Calculated properties

Crystal  System  Functional  Remark  d(S–H) [Å]  d(S–Zn) [Å]  Interatomic distance of the S-Mo bond (substrate to adsorbate) [Å]  H-to-acceptor separation in the H bond donated to sulfur [Å]  d(H···A) of the H-bond accepted from S [Å]
zinc-blende ZnS(110), with one H2S for each top Zn, a third of them split into SH and H  surface S atom (bonded to H and Zn, and to Mo of the adsorbate; accepting an H bond from S, donating an H bond to S; 0.1 Å below the adsorbate-free surface's top heavy atom) beside intact adsorbed MoO2Cl2, coverage 0.82 per nm²  r2SCAN+rVV10  the surface is metastable, as it has a lower form  1.35  2.33  2.66  2.69  2.49